crystal, symmetry, case, theory, result
BiInSe3, -, atomically thin sheet, PBE, lattice parameter a 4.101 angstrom; average nearest-neighbor distance 2.821 angstrom; geometric thickness (center to center of the outermost atoms) 6.715 angstrom; minimum first-shell coordination distance d_min of In 2.703 angstrom; longest center-to-vertex distance in the In coordination polyhedron 2.985 angstrom
WMoO6, P4mm, -1.5% biaxial strain in the (001) plane, PBE, lattice parameter a 5.251 angstrom; lattice constant c 4.168 angstrom; D_calc 5.430 g/cc; average nearest-neighbor distance 1.808 angstrom; minimum first-shell coordination distance d_min of O 1.708 angstrom; longest center-to-vertex distance in the O coordination polyhedron 1.896 angstrom